Simulation summary

PBEsol ΔSCF on r²SCAN+rVV10 geometries predicts that a surface O atom (bonded to Si, and to Si of the adsorbate; level with the adsorbate-free surface's top heavy atom) beside the adsorbed product of the step O-H* + SiH2I2 → O-SiH2I* + HI on α-cristobalite SiO2(101) surface with 4.9 single silanol groups per nm² (coverage 0.61 per nm²) (remark: its lab check passed, but had no case like this; the product may have lower forms) has an O 1s binding energy (referenced to the vacuum level of the adsorbate-free surface, calibrated to one measured line) of 538.05 eV and a ΔBE(O 1s) vs. the substrate peak of 0.10 eV.
PBEsol ΔSCF on r²SCAN+rVV10 geometries predicts that a surface O atom (bonded to 3 Hf, and to Hf of the adsorbate; 0.4 Å below the adsorbate-free surface's top heavy atom; one of 2 alike) beside the adsorbed product of the step HfCp(NMe2)3 → Hf(C5H5)(NMe2)2* + NMe2* on bare monoclinic HfO2(-111) (coverage 0.76 per nm²) (remark: its lab check passed, but had no case like this; the product may have lower forms) has an O 1s binding energy (referenced to the vacuum level of the adsorbate-free surface, calibrated to one measured line) of 535.65 eV and a ΔBE(O 1s) vs. the substrate peak of 0.00 eV.